[DFT-LDA] half-Heusler HfIrSb (F-43m): hole mass (harmonic mean over directions) = 0.308 m_e
[r2SCAN meta-GGA] triclinic Br5IInLaNa2 (#1) (remark: doubtful): hole mass (harmonic mean over directions) = 2.418 m_e
[MS-PBEl] cubic PbRhTa (#216): hole mass (harmonic mean over directions) = 0.546 m_e
[r2SCAN meta-GGA] CsKZn2P2 (P-3m1): hole mass (harmonic mean over directions) = 0.223 m_e